Calculated properties

Calculations on the recoil ejection of AlF from the surface of initially unterminated α-Al2O3(0001) carrying O-to-2 F replacements at 0.7 per nm² (single-trajectory MD, 15.34 eV recoil of the whole AlF group along the outward surface normal, 2 Al-O and 1 Al-F bonds to the surface, Al 1.63 Å below the highest atom, 1.37 nm² cell, 0 K) with r2SCAN molecular dynamics yield a displacement of the most displaced slab atom as the departing AlF clears the surface of 0.51 Å.

With binary-encounter-Bethe (BEB) theory on Hartree-Fock orbitals with an ωB97M-V threshold, we obtain for gaseous InCl2(dmp) (name: dichloro(3-dimethylaminopropyl)indium) (remark: this method missed its lab check) a maximum total EI cross section of 24.2 Å².